DFT results

underdense amorphous InGaZnO₄ of density 5.24 g/cm³, Ga atom (bonded to 4 O; 3.61 Å from the defect) at an O vacancy with one H 2.8 Å away (charge -1; as H on metal; the missing O was bonded to 2 Ga and 2 Zn; the metals nearest to the vacant site are Ga at 1.5 Å, Ga at 1.6 Å, Zn at 2.5 Å, Zn at 2.8 Å and Ga at 3.6 Å) by r²SCAN (remark: such values missed their lab check; a learned potential made the glass; metals trap two of the electrons, and in HSE06 such forms are almost never as stable as charge +1) → ⁷¹Ga quadrupolar coupling constant C_Q -14.3 MHz, EFG asymmetry parameter η 0.35
(11-20) surface of wurtzite (P63mc) ZnO, Δμ_H2O = -1.0 eV relative to a free H2O molecule at 0 K, lowest-energy termination found by r2SCAN+rVV10 (remark: not checked against measurements) → water coverage 6.9 H2O per nm²